Computed values

At the GLLB-SC level, an Al$_{2}$PAs(11$\bar{2}$0) slab in P3m1, no. 156 (11.8 Å slab) shows a calculated electronic band gap of 2.89 eV. According to PBE+D3(BJ), K$_{4}$ICl$_{3}$ in Pm$\bar{3}$m, no. 221 has a calculated electronic band gap of 4.66 eV. According to PBEsol+SOC, the (10$\bar{1}$0) face of rhenium carbide (Re$_{2}$C) in P6$_{3}$/mmc, no. 194 (7.4 Å slab) has a calculated electronic band gap of 0.00 eV. According to DFT (PBE), the (001) surface of NbW2Si6 in Fmmm (13.7 Å film) has a calculated electronic band gap of 0.00 eV. According to hybrid DFT (HSE06), Ge$_{3}$Sb$_{2}$S$_{3}$Te$_{3}$ in Cm, no. 8 has a calculated electronic band gap of 0.55 eV. At the DFT (PBEsol) level, Sn3SiGe4 in P3m1 shows a calculated electronic band gap of 0.00 eV. According to DFT (PBEsol), the (001) face of Be-Hg-Zn compound BeHg$_{2}$Zn in P2$_{1}$, no. 4 (6.3 Å slab) has a calculated electronic band gap of 0.00 eV. At the DFT (r2SCAN) level, the (111) surface of vacancy-ordered double perovskite Cs2SnBr6 in Fm-3m (12.5 Å film) shows a calculated electronic band gap of 2.05 eV.